CaLaRh4 (#216) | r²SCAN | CIE 1976 lightness: 81 | CIE a*: 8 | b* value: 9 | CIELAB chroma C*: 12
La2Ni4AgSn3 (#115) | r²SCAN | CIE 1976 lightness: 75 | CIE a*: 5 | b* value: 5 | CIELAB chroma C*: 7
ScHf3Pt4 (#6) | r²SCAN | CIE 1976 lightness: 75 | CIE a*: -2 | b* value: 2 | CIELAB chroma C*: 3
SrCuZnGa (#160) | r²SCAN | CIE 1976 lightness: 74 | CIE a*: 0.00 | b* value: 0.00 | CIELAB chroma C*: 0.00
Y2AgHg (#225) | r²SCAN | CIE 1976 lightness: 71 | CIE a*: 0.00 | b* value: 6 | CIELAB chroma C*: 6
YAl11 (#141) | r²SCAN | CIE 1976 lightness: 94 | CIE a*: 0.00 | b* value: 1 | CIELAB chroma C*: 1
Rb5Au2Te (#140) | r²SCAN | CIE 1976 lightness: 50 | CIE a*: -11 | b* value: -16 | CIELAB chroma C*: 20
La2MgPt3Si4 (#115) | r²SCAN | CIE 1976 lightness: 72 | CIE a*: -1 | b* value: 2 | CIELAB chroma C*: 2
Sr2Zn4AlSn3 (#115) | r²SCAN | CIE 1976 lightness: 80 | CIE a*: -3 | b* value: -3 | CIELAB chroma C*: 4
Y2RhPd (#225) | r²SCAN | CIE 1976 lightness: 74 | CIE a*: 3 | b* value: 11 | CIELAB chroma C*: 11
Zr4C2SbTe (P-6m2) | r²SCAN | CIE 1976 lightness: 73 | CIE a*: 6 | b* value: 7 | CIELAB chroma C*: 9
Nb5Al2C3 (#166) | r²SCAN | CIE 1976 lightness: 77 | CIE a*: 2 | b* value: 3 | CIELAB chroma C*: 4
CaLa4Se5 (#87) | r²SCAN+rVV10 | CIE 1976 lightness: 51 | CIE a*: -8 | b* value: 20 | CIELAB chroma C*: 21
Ca3Ni4In2 (#12) | r²SCAN | CIE 1976 lightness: 78 | CIE a*: 2 | b* value: 1 | CIELAB chroma C*: 2
La2YPd2 (#127) | r²SCAN | CIE 1976 lightness: 78 | CIE a*: 0.00 | b* value: 3 | CIELAB chroma C*: 3
TaRh2Au (#59) | r²SCAN | CIE 1976 lightness: 80 | CIE a*: 0.00 | b* value: 3 | CIELAB chroma C*: 3
Zr4Ni2S (C2/m) | r²SCAN | CIE 1976 lightness: 77 | CIE a*: 1 | b* value: 5 | CIELAB chroma C*: 5
Ag5Zn4In (#123) | r²SCAN | CIE 1976 lightness: 88 | CIE a*: 1 | b* value: -2 | CIELAB chroma C*: 2
CaRh4Sb12 (#204) | r²SCAN | CIE 1976 lightness: 79 | CIE a*: 1 | b* value: -3 | CIELAB chroma C*: 3
La2Pd8B (#38) | r²SCAN | CIE 1976 lightness: 80 | CIE a*: -2 | b* value: 4 | CIELAB chroma C*: 4
ScRu4Ge3 (#139) | r²SCAN | CIE 1976 lightness: 74 | CIE a*: 0.00 | b* value: -1 | CIELAB chroma C*: 1
ScHfRhPd (#216) | r²SCAN | CIE 1976 lightness: 70 | CIE a*: 11 | b* value: 20 | CIELAB chroma C*: 22
Ba2ZnGa2 (Immm) | r²SCAN | CIE 1976 lightness: 74 | CIE a*: -1 | b* value: 6 | CIELAB chroma C*: 6
CaAgGa (#12) | r²SCAN | CIE 1976 lightness: 83 | CIE a*: 2 | b* value: 5 | CIELAB chroma C*: 5
Nb5P4 (#87) | r²SCAN | CIE 1976 lightness: 74 | CIE a*: 3 | b* value: 2 | CIELAB chroma C*: 3
Mg2InBi2 (#11) | r²SCAN+rVV10 | CIE 1976 lightness: 80 | CIE a*: 0.00 | b* value: -3 | CIELAB chroma C*: 3
SrLa2Si6 (P6/mmm) | r²SCAN | CIE 1976 lightness: 81 | CIE a*: 0.00 | b* value: 10 | CIELAB chroma C*: 10
La2InSe (#63) | r²SCAN+rVV10 | CIE 1976 lightness: 69 | CIE a*: 1 | b* value: 9 | CIELAB chroma C*: 9
Mg5IrPt4 (#123) | r²SCAN | CIE 1976 lightness: 86 | CIE a*: 0.00 | b* value: 6 | CIELAB chroma C*: 6
Zr3Fe2In3 (P-62m) | r²SCAN | CIE 1976 lightness: 76 | CIE a*: 0.00 | b* value: 0.00 | CIELAB chroma C*: 0.00
Ba3Au2Al7 (#166) | r²SCAN | CIE 1976 lightness: 81 | CIE a*: 1 | b* value: 1 | CIELAB chroma C*: 1
La3Pd3Pt (#44) | r²SCAN | CIE 1976 lightness: 75 | CIE a*: -1 | b* value: -1 | CIELAB chroma C*: 1